DFT results

* amorphous InGaZnO4 of low density (5.24 g/cm³), Ga atom (neighbours O at 1.88, 1.92, 1.94, 1.95 and 1.96 Å; nearest metal Zn at 2.80 Å), defect-free, quenched sample 2: r²SCAN (remark: not checked against measurements; a learned potential made the glass) initial-state chemical shift of the Ga 1s binding energy from its mean in the defect-free film -0.57 eV